{"compound": "Rh(111) (clean surface)", "system": "C atom (bonded to 3 H and C; one of 2 alike) of intact adsorbed acetone, 1.01 nm⁻² coverage", "method": "r²SCAN+rVV10", "shortest bond length C-H [Å]": 1.09, "longest bond length C-H [Å]": 1.10, "bond length C-C [Å]": 1.51, "height above the adsorbate-free surface's top heavy atom [Å]": 2.8}
{"compound": "180° (100) wall between ferroelectric domains of Pca21 orthorhombic Hf0.5Zr0.5O2", "system": "with the tetragonal pattern kept and the polar layers in register, cations ordered in planes that alternate along a", "method": "HSE06 on r²SCAN+rVV10 geometries", "remark": "not checked against measurements", "computed band gap (of a single domain, on the supercell's k-mesh) [eV]": 5.73, "computed band gap (with the walls, on the supercell's k-mesh) [eV]": 5.64, "valence band edge relative to a single domain's [eV]": 0.04, "conduction band edge relative to a single domain's [eV]": -0.06}
{"compound": "surface reaction CH3CH(CH2)NC* + O* ⟶ CH3C(CH2)NC* + OH* on the Ni(111) slab", "method": "rev-vdW-DF2", "remark": "this method missed its lab check", "activation barrier from the separately adsorbed reactants [eV]": 0.93}
{"compound": "the gas-phase dissociative ionization e⁻ + IrClBr → IrBr + Cl⁺ + 2 e⁻", "method": "ωB97M-V//ωB97X-D3(BJ)", "remark": "not checked against measurements", "thermochemical threshold energy at 0 K [eV]": 16.86}
{"compound": "dissociative (e,2e) reaction of gas-phase WF5(NH2) leading to neutral WF4(NH2) and the F⁺ ion", "method": "r²SCAN-D4//ωB97X-D3(BJ)", "remark": "not checked against measurements", "thermochemical threshold energy at 0 K [eV]": 22.26}
{"compound": "the reaction Ru(acac)2(CO)2(g) + 3 HCHO(g) → Ru(s) + 3 C2H2(g) + 9 CO(g) + 7 H2(g)", "system": "acac: acetylacetonate", "method": "CCSD(T) with measured sublimation enthalpies", "reaction enthalpy at 298 K [eV]": 11.40}
{"compound": "the gas-phase dissociative electron attachment e⁻ + GeF2Br → GeF2 + Br⁻", "method": "ωB97M-V//ωB97X-D3(BJ)", "remark": "not checked against measurements", "thermochemical threshold energy at 0 K [eV]": -2.29}
{"compound": "H-free a-SiO_xC_y with 9 at.% C (cell composition Si42C10O64)", "system": "one triplet O2 molecule, diffusion bottleneck in a single cell, Si9O9 ring, centred 2.45 Å from the closest atom of the pristine glass, closest O···O contact 2.53 Å", "method": "r²SCAN+rVV10", "remark": "the glass is a bond-switching model; the search can miss sites where the gas takes an electron or reacts", "length of the hop over the barrier [Å]": 5.3, "largest net move of an atom of the glass in the hop over the barrier [Å]": 0.0, "barrier of that single hop from its shallower side (at coarser settings) [eV]": 0.31, "barrier of that single hop from its deeper side (at coarser settings) [eV]": 0.39}
{"compound": "polar orthorhombic HfO2 (space group Pca2_1) with 12.5% of the cations replaced by Lu and 12.5% by Nb", "system": "stress-free boundary conditions, one quasirandom Hf24Lu4Nb4O64 simulation cell, whole-cell polarization switching that swaps polar and spacer layers", "method": "r²SCAN+rVV10", "remark": "another path to the same state is lower", "volume per cation site (at the transition state) [Å³]": 35.40, "computed band gap (at the transition state) [eV]": 3.85}
{"compound": "SiCl4 on fluorinated monoclinic ZrO2(001) with F_br at 7.5 nm⁻²", "system": "associative (non-dissociative) adsorption at 0.93 nm⁻²", "method": "rev-vdW-DF2//r²SCAN+rVV10", "remark": "not checked against measurements; at best metastable, as a reacted form is lower in r2SCAN+rVV10", "adsorption energy (negative if bound) [eV]": -0.42}
{"compound": "gaseous RhH", "system": "name: rhodium monohydride", "method": "r²SCAN-D4//ωB97X-D3(BJ)", "remark": "not checked against measurements", "vertical ionization energy [eV]": 8.70, "adiabatic ionization energy [eV]": 8.69, "vertical electron affinity [eV]": 0.91, "adiabatic electron affinity [eV]": 0.91, "anion vertical detachment energy [eV]": 0.91}
{"compound": "SiO2/Si(001) structure after nitridation", "system": "model's only Si atom bonded to three O and one H in the amorphous SiO2 in a stack", "method": "PBEsol on HSE06 geometries", "remark": "atoms' shifts narrowly missed their lab check; one small model of the interface; the frozen core made Si's shifts 12% too large in test molecules; includes this model's interface dipole", "initial-state Si 2p binding-energy shift (relative to the mean line inside the Si) [eV]": 0.99}
{"compound": "rearranged OH-terminated amorphous InGaZnO4 with 1.7 OH/nm² replaced by Cl", "system": "1.16 nm² slab cell", "method": "r²SCAN+rVV10", "remark": "one patch of a glass that a learned potential made", "highest occupied level of the slab's upper half (relative to vacuum) [eV]": -7.21, "lowest unoccupied level of the slab's upper half (relative to vacuum) [eV]": -4.85}
{"compound": "[Bi(SO4)(H2O)6]+ (solvent: water)", "system": "capped trigonal prismatic, singlet, ligand bound by 1 sulfuryl O; ligand, in any protonation state: sulfate", "method": "ωB97M-V/SMD//B3LYP-D4 with no outer waters", "Wiberg bond order from Bi to the ligand's sulfuryl O": 0.40, "lowest Wiberg bond order from Bi to water": 0.18, "highest Wiberg bond order from Bi to water": 0.30}
{"compound": "hydrolytic cleavage of the silicon–oxygen bond of the SiO2 model compound SiF3-OSi(OH)F2 by H3O⁺ in aqueous acid", "system": "explicit solvation by 3 further H2O, 1 mol dm⁻³ etchant, by an associative mechanism", "method": "PBE0-D3(BJ)/SMD//B3LYP-D4", "remark": "this method missed its lab check; probably too high, as the hydronium must stay beside the bond", "Gibbs energy barrier at 25 °C (largest rise from the reactants or any minimum reached first) [kJ/mol]": 70.6, "log10 of the Eyring rate per bond in s⁻¹ (25 °C, 1 mol/L of etchant)": 0.4}
{"compound": "CH2CHCHCH(ads) → CHCHCHCH(ads) + H(ads) on the Mo(110) surface", "method": "RPBE//rev-vdW-DF2", "activation barrier from the adsorbed reactant [eV]": 0.33}
{"compound": "SiOCH model surface of methylated a-SiO2 (2.8 Si-CH3/nm², 1.4 OH/nm²)", "system": "reaction O-H* + Si2Cl6 → O-Si(SiCl3)Cl2* + HCl at a full inhibitor layer of (dimethylamino)trimethylsilane (bound by SiMe3(NMe2) + H* → SiC3H9* + C2H7N; 0.7 per nm²), in-plane cell area 1.45 nm²", "method": "r²SCAN+rVV10", "remark": "one patch of a glass that a learned potential made; the slab may have a lower form", "Bader charge of the reacting O atom at the transition state [e]": -1.57, "Bader charge of the reacting H atom at the transition state [e]": 0.63, "Bader charge of the reacting Si atom at the transition state [e]": 2.21, "Bader charge of the reacting Cl atom at the transition state [e]": -0.67}
{"compound": "gas-phase dissociative electron attachment e⁻ + MoO2Cl(NEt2) → MoOCl(NEt2) + O⁻", "method": "B2GP-PLYP-D3(BJ)//ωB97X-D3(BJ)", "remark": "not checked against measurements; a ground state's spin is unsure", "thermochemical threshold energy at 0 K [eV]": 5.52}
{"compound": "the reaction CH3CH2CH2C* → CH3CH2CHC* + H* on Al-terminated RuAl(100)", "method": "harmonic transition-state theory on RPBE//rev-vdW-DF2", "log10 of the forward rate constant in s⁻¹ (200 °C)": 6.9, "log10 of the forward rate constant in s⁻¹ (300 °C)": 7.9, "log10 of the forward rate constant in s⁻¹ (400 °C)": 8.7, "log10 of the backward rate constant in s⁻¹ (300 °C, per site at unit coverages)": 7.3}
{"compound": "dissociative electron attachment to gas-phase W(CO)4(PF3) producing W(CO)4⁻ and PF3", "method": "PBE0-D3(BJ)//ωB97X-D3(BJ)", "remark": "not checked against measurements", "thermochemical threshold energy at 0 K [eV]": -0.19}
{"compound": "pre-reaction complex of the gas-phase ligand exchange WF6 + Al(CH3)2Cl → WClF5 + Al(CH3)2F", "system": "calculated as a singlet", "method": "ωB97X-D3(BJ)", "entropy at 298 K and 1 bar relative to the separated reactants [J/(mol K)]": -138.8, "total Hirshfeld charge on the first reactant's atoms [e]": 0.20}
{"compound": "added Li atom in a-Zr2Al2O7", "system": "charge state 0, averaged over cells", "method": "PBEsol on r²SCAN geometries", "remark": "not checked against measurements; a learned potential made the glass; a lower path may be missing; charge or spin leaves the guest in some cells", "barrier to migrate 10 Å from its lowest site [eV]": 1.81}
{"compound": "Si DB with N_2O backbonding near the Si4O5N2/Si(001) interface", "system": "1.9 Å into the amorphous Si4O5N2 from interface 1, total charge 0, reaction: Si• + H2O → Si-OH + H", "method": "r²SCAN+rVV10", "remark": "one path at one site in one model; an end point may not be fully relaxed; more than one step, with one saddle converged; not checked against measurements", "reverse barrier [eV]": 0.56}
{"compound": "h-BN-like Al0.75Sc0.25N with 16.7% Y substitution on the cation sublattice, layers constrained to be planar", "system": "-3% biaxial strain relative to the wurtzite phase's (0001) plane, one Al28Sc12Y8N48 SQS cell", "method": "r²SCAN+rVV10", "remark": "not checked against measurements", "energy relative to the wurtzite film [meV per formula unit]": 422.0}
{"compound": "3-layer stack of BN in Ab Bc Ab stacking", "system": "planes listed from the bottom, A/B/C for anions, vertical displacement field given as D/ε0, positive values point upward, coordinates frozen, lower vacuum potential subtracted from upper, not counting the external field's own drop", "method": "rev-vdW-DF2", "remark": "not checked against measurements", "electrostatic potential step at 2 V/nm [mV]": 1256.8}
{"compound": "gas-phase reaction WEtF5 → WF5 + Et", "method": "CCSD(T)//PBE0-D3(BJ)", "bond dissociation enthalpy at 298 K [kJ/mol]": 194.8}
{"compound": "h-BN-like GaN with 16.7% La substitution on the cation sublattice, layers constrained to be planar", "system": "fully relaxed, single Ga40La8N48 SQS", "method": "DFT (LDA)", "remark": "not checked against measurements", "lattice constant a [Å]": 3.423, "lattice constant c [Å]": 4.905}
{"compound": "gaseous PI2", "system": "name: phosphorus diiodide", "method": "CCSD(T)//ωB97X-D3(BJ)", "remark": "not checked against measurements", "vertical ionization energy [eV]": 8.06, "adiabatic ionization energy [eV]": 8.07, "vertical electron affinity [eV]": 1.91, "adiabatic electron affinity [eV]": 2.11, "anion vertical detachment energy [eV]": 2.10}
{"compound": "decomposition COOH* → CO2* + H* over MnP-structured RhSi (011), Si termination, axes b < a < c", "method": "harmonic transition-state theory on r²SCAN+rVV10//rev-vdW-DF2", "remark": "the same calculation in rev-vdW-DF2 missed its lab check on barriers", "log10 of the forward rate constant in s⁻¹ (200 °C)": 5.9, "log10 of the forward rate constant in s⁻¹ (300 °C)": 7.2, "log10 of the forward rate constant in s⁻¹ (400 °C)": 8.0, "log10 of the backward rate constant in s⁻¹ (300 °C, per site at unit coverages)": 4.2}
{"compound": "amorphous In-Ga oxide (In:Ga = 3:1)", "system": "O atom (bonded to 2 In and 1 Ga; 2.90 Å from the defect) at an O vacancy (charge +2; the missing O was bonded to 3 In and 1 Ga; nearest metals In at 2.2 Å, Ga at 2.3 Å, In at 2.3 Å, In at 2.8 Å and Ga at 3.1 Å)", "method": "HSE06 on r²SCAN geometries", "remark": "such values missed their lab check; a learned potential made the glass", "quadrupole coupling C_Q of ¹⁷O [MHz]": 5.87}
{"compound": "amorphous In-Zn oxide (In:Zn = 1:1)", "system": "O atom (bonded to 4 In at 2.14 to 2.36 Å), defect-free, quenched sample 1", "method": "LAK on r²SCAN geometries", "remark": "such values missed their lab check; a learned potential made the glass", "quadrupole coupling C_Q of ¹⁷O [MHz]": 2.56}
{"compound": "substrate-free HfO2 film 6 cation layers thick, cut parallel to the (010) plane of the monoclinic P21/c crystal", "system": "2 × (O → NH) per face per cell, cell area 26 Å²", "method": "r²SCAN+rVV10", "remark": "not checked against measurements", "mean bond length of O bound to 4 cations (at the surface) [Å]": 2.22, "mean Bader charge of O bound to 4 cations (at the surface) [e]": -1.38}